Ti solutes at the coherent Σ3 (112) twin, tilt axis [1-10], in bcc W, GB solute coverage = 1.36 atoms nm⁻² / DFT (PBEsol) (remark: the same calculation in r2SCAN missed its lab check; the solute's site lies off the boundary plane) / segregation energy from its most stable site in bulk W (negative if bound) (most stable site): 0.20 eV